Simulation summary

formula  system  theory  remark  result
Al(CH3CH(CH2)CH3)Br adsorbed on Al-terminated D023-ZrAl3(110)  -  rev-vdW-DF2  this method missed its lab check  ΔE_form (ref. Al(s), HBr(g), CH4(g), H2(g)) 0.04 eV
thermal ALD of CuAl on Al/Cu-terminated η2-CuAl(001) (axes b < c < a) from Cu(dmap)2, then AlH3(N(CH3)3)  doses: 10 Pa for 2 s then 100 Pa for 10 s, with 5 s purges, dmap: 1-dimethylamino-2-propoxide  a mean-field microkinetic model on rev-vdW-DF2 (worse than guessing on published processes)  this model missed its lab check; growth from the precursor alone may be false; the precursor already loosens a ligand as it lands; the model has no sink for the precursor's carbon, so any that stays limits growth; saturation is unsure, as dense layers rebuild the surface; by-products leave only because the model's crowding weakens their binding; the cycles deposit an excess of the co-reactant's metal, off the film's composition, with solid Al2O3 favoured; the co-reactant alone keeps depositing its own metal  net growth per cycle (GPC) of Al at 100 °C 680 atoms/nm²; net growth per cycle (GPC) of Cu at 100 °C 2.5 atoms/nm²